First-principles data

1. Cd6Se5Te (R3, no. 146), uniaxial [0001] strain of -2%: bond-order (force field) volume 28.3 Å³/atom
2. 3C-SiC (F-43m, no. 216), under 10 GPa pressure: GGA-PBE theoretical smallest direct gap 4.566 eV [measured: SiC (cubic, F-43m) at ambient pressure: smallest direct gap = 6.0 eV (300 K)]
3. Pb2TiSnO6 (P4/mmm, no. 123), cell parameters taken from Ba2TiSnO6: GGA-PBEsol theoretical band gap 1.87 eV
4. LiCrGe3O8 (Pc, no. 7): PBE+U volume 13.5 Å³/atom
5. InFeO3 (R32, no. 155), uniaxial [0001] strain of +1.5%: GGA-PBE mean transverse strain -0.390 %
6. MnSe2 (Pnma, no. 62), cell parameters taken from MnS2: DFT-LDA magnetic moment 0.00 μB/atom [measured: MnSe2 (P-3m1): saturation moment per atom = 1.3 μB (monolayer, film, approximate, MBE-grown on GaSe-seeded GaAs)]
7. BiAsSe2Te (R3m, no. 160): PET-OMAD-S+D3(BJ) (machine-learned potential) formation energy -0.16 eV/atom
8. MnFe3B4 (Pm, no. 6), biaxially strained by -1% in the (001) plane: GGA-PBE density of states within about 0.2 eV of the Fermi level 0.602 states/eV per atom, spin polarisation near the Fermi level -68.47 %, largest spin moment on one atom 1.667 μB